Rh9Ir2Cu (P4/mmm, tetragonal)
functional: r²SCAN
400–700 nm absorption cross section per volume of a sphere in water in the small-particle limit: 6.9 μm²/μm³
700–1350 nm absorption cross section per volume of a sphere in water in the small-particle limit: 1.5 μm²/μm³

Ca2Rh3P3 (Immm, orthorhombic)
functional: r²SCAN
400–700 nm absorption cross section per volume of a sphere in water in the small-particle limit: 19 μm²/μm³
700–1350 nm absorption cross section per volume of a sphere in water in the small-particle limit: 5.0 μm²/μm³

TiCu4Zn (Pmmm, orthorhombic)
functional: r²SCAN
400–700 nm absorption cross section per volume of a sphere in water in the small-particle limit: 18 μm²/μm³
700–1350 nm absorption cross section per volume of a sphere in water in the small-particle limit: 3.8 μm²/μm³

Ag2Zn3Ga8 (Cmmm, orthorhombic)
functional: r²SCAN
400–700 nm absorption cross section per volume of a sphere in water in the small-particle limit: 7.4 μm²/μm³
700–1350 nm absorption cross section per volume of a sphere in water in the small-particle limit: 1.9 μm²/μm³

Y2Mg3Pd4 (P-3m1, trigonal)
functional: r²SCAN
400–700 nm absorption cross section per volume of a sphere in water in the small-particle limit: 32 μm²/μm³
700–1350 nm absorption cross section per volume of a sphere in water in the small-particle limit: 5.0 μm²/μm³

ScAuIn (P6_3/mmc, hexagonal)
functional: r²SCAN
400–700 nm absorption cross section per volume of a sphere in water in the small-particle limit: 18 μm²/μm³
700–1350 nm absorption cross section per volume of a sphere in water in the small-particle limit: 5.9 μm²/μm³

Ca2PdIn3 (Pmm2)
functional: r²SCAN
400–700 nm absorption cross section per volume of a sphere in water in the small-particle limit: 25 μm²/μm³
700–1350 nm absorption cross section per volume of a sphere in water in the small-particle limit: 6.3 μm²/μm³

IrPtCuGa (F-43m)
functional: r²SCAN
400–700 nm absorption cross section per volume of a sphere in water in the small-particle limit: 16 μm²/μm³
700–1350 nm absorption cross section per volume of a sphere in water in the small-particle limit: 5.5 μm²/μm³

Ti2Ni2Ga (P4/mbm, tetragonal)
functional: r²SCAN
400–700 nm absorption cross section per volume of a sphere in water in the small-particle limit: 12 μm²/μm³
700–1350 nm absorption cross section per volume of a sphere in water in the small-particle limit: 4.2 μm²/μm³

V2CrCo3Ga2 (Pn-3m, cubic)
functional: r²SCAN
400–700 nm absorption cross section per volume of a sphere in water in the small-particle limit: 6.9 μm²/μm³
700–1350 nm absorption cross section per volume of a sphere in water in the small-particle limit: 2.6 μm²/μm³

PtAuZn (P2/m, monoclinic)
functional: r²SCAN
400–700 nm absorption cross section per volume of a sphere in water in the small-particle limit: 21 μm²/μm³
700–1350 nm absorption cross section per volume of a sphere in water in the small-particle limit: 4.6 μm²/μm³

RuRh2Ga4 (I4/mmm, tetragonal)
functional: r²SCAN
400–700 nm absorption cross section per volume of a sphere in water in the small-particle limit: 18 μm²/μm³
700–1350 nm absorption cross section per volume of a sphere in water in the small-particle limit: 6.0 μm²/μm³